DFT results

r2SCAN predicts that monoclinic ordered MgS0.4Se0.2Te0.4 (Cm, #8) has an average ε_∞ of 4.472 and a mean long-wavelength refractive index of 2.115.
BEEF-vdW predicts that Sc3HfAl8 (P3m1) has a formation energy of -0.5 eV atom⁻¹.
HSE06 gives triclinic BaAlGaSiSe6 (P1, #1) (remark: doubtful: it includes the strain energy of another functional's geometry) an enthalpy of mixing ΔH_mix from the P1 end members BaGa2SiSe6 and BaAl2SiSe6 of 0.924 meV atom⁻¹.
PBEsol predicts that tetragonal ordered BeMgSe0.5Te1.5 (P-4m2, #115) has a bulk elastic modulus of 49 GPa.
r2SCAN gives monoclinic BeCdSn2SbAs3 (Cm, #8) (-3.6% biaxial strain parallel to (001)) (remark: without LO-TO splitting) a top zone-centre optical mode of 490 cm⁻¹.
WC predicts that tetragonal tantalum phosphide (TaP) (I41md, #109) (-1.6% [110] uniaxial strain) has a mean atomic volume of 15 A^3/atom.
r2SCAN predicts that rhombohedral CsYIn2Br6 (R3, #146) has an average electron effective mass of 2.52 m0.
PBEsol gives Al2SiO5 (Cmcm) a total (electronic + ionic) dielectric constant of 11. Experiment gives Al2SiO5 (sillimanite, Pnma) a static permittivity of 4.8 (radio frequency).
evGW0@r2SCAN gives orthorhombic antimony pentasulfide (Sb2S5) (Fdd2, #43) a calculated band gap of 3.5 eV.
mBEEF predicts that HfZr2SSe5 (P3m1) has a harmonic average of the effective mass of holes over crystal directions of 0.315 m0.
r2SCAN+rVV10 gives Ca2Mg2AsSe2Cl (Imm2) a mean atomic volume of 23 A^3/atom.
MACE-MPA-0 (machine-learned potential) gives tetragonal CaNb2Ir2 (I4/mmm, #139) a mean atomic volume of 21 A^3/atom.